## InGaSb2 (space group I-42d), (102) surface
r2SCAN results
γ_surf: 0.49 J/m2

## (10-11)-oriented rhombohedral B2CN3NdTh surface (space group R32)
r2SCAN results
remark: may be polar
γ_surf: 1.63 J/m2

## (01-11)-oriented trigonal Ge3O8Si surface (space group P3221)
r2SCAN results
γ_surf: 1.59 J/m2

## AlRhO3 (space group P63/mmc), (0001) surface
r2SCAN results
γ_surf: 2.07 J/m2

## (110)-oriented tetragonal C2N4Si surface (space group P-4n2)
r2SCAN results
γ_surf: 1.08 J/m2

## HfV2 (space group P63/mmc), (11-22) surface
r2SCAN results
γ_surf: 2.04 J/m2

## (10-11)-oriented β-AgI surface (space group P63mc)
r2SCAN results
γ_surf: 0.13 J/m2

## (31-2)-oriented triclinic O4Rb4Ti surface (space group P-1)
r2SCAN results
γ_surf: 0.34 J/m2